Calculated properties

Si3N4 on Si(111), N atom (bonded to 3 Si at 1.71 to 1.76 Å; 3.9 Å from the defect's centre; 4.3 Å into the amorphous Si3N4 from the interface) at an N vacancy (charge +1; 3.6 Å into the amorphous Si3N4 from the interface) in a stack; hybrid DFT (HSE06) (remark: one small model of the interface; atoms move off their sites); intrinsic-atomic-orbital (IAO) charge of N (ground state) -1.11 e
Al0.25Ga0.75N capped with Si3N4 on its polar surfaces, N atom (bonded to 2 Si at 1.68 to 1.71 Å and 1 Ga at 1.91 Å; 2.7 Å from the defect's centre; 1.1 Å into the amorphous Si3N4 from the interface at the metal face (0001) of Al0.25Ga0.75N) at an N dangling bond (backed by two Si and one Al) (charge -1; 1.1 Å into the amorphous Si3N4 from the interface at the metal face (0001) of Al0.25Ga0.75N) in a stack; hybrid DFT (HSE06) (remark: one small model of the interface); intrinsic-atomic-orbital (IAO) charge of N (ground state) -1.06 e
GaN capped with SiO2 on its polar surfaces, N atom (bonded to 4 Ga at 1.93 to 1.97 Å; 3.9 Å from the defect's centre; 1.4 Å into the GaN from the interface at the Ga face (0001) of GaN) at an O vacancy with added 2 F (charge 0; 0.9 Å into the amorphous SiO2 from the interface at the Ga face (0001) of GaN) in a stack; hybrid DFT (HSE06) (remark: one small model of the interface); intrinsic-atomic-orbital (IAO) charge of N (ground state) -0.86 e
nitrided SiO2 on 4H-SiC(11-20), N atom (bonded to 3 Si at 1.73 to 1.75 Å; 4.4 Å from the defect's centre; 1.0 Å into the 4H-SiC from the interface) at interstitial H (charge -1; 2.4 Å into the amorphous SiO2 from the interface) in a stack; hybrid DFT (HSE06) (remark: one small model of the interface); intrinsic-atomic-orbital (IAO) charge of N (ground state) -1.09 e
GaN capped with Si3N4 on its polar surfaces, N atom (bonded to 4 Ga at 1.91 to 2.00 Å; 2.4 Å from the defect's centre; 3.2 Å into the GaN from the interface at the N face (000-1) of GaN) at interstitial H (charge -1; 4.6 Å into the GaN from the interface at the N face (000-1) of GaN) in a stack; hybrid DFT (HSE06) (remark: one small model of the interface); intrinsic-atomic-orbital (IAO) charge of N (ground state) -0.87 e
(001)Si/Si2N2O structure, N atom (bonded to 3 Si at 1.69 to 1.83 Å; 3.5 Å from the defect's centre; 0.3 Å into the Si from the interface) at an N vacancy (charge +1; 3.2 Å into the amorphous Si2N2O from the interface) in a stack; hybrid DFT (HSE06) (remark: one small model of the interface); intrinsic-atomic-orbital (IAO) charge of N (ground state) -1.04 e
non-crystalline Al2O3 layer over a non-crystalline InGaZnO4 underlayer, added N atom (bonded to 1 Ga at 1.78 Å, 2 Al at 1.83 to 1.95 Å and 1 In at 2.34 Å; 0.2 Å into the amorphous Al2O3 from the interface) at an O vacancy with 2 N in place of 2 O beside it (charge 0; 0.6 Å into the amorphous InGaZnO4 from the interface) in a stack; hybrid DFT (HSE06) (remark: one small model of the interface; includes a wider rearrangement of the stack); intrinsic-atomic-orbital (IAO) charge of N (ground state) -1.00 e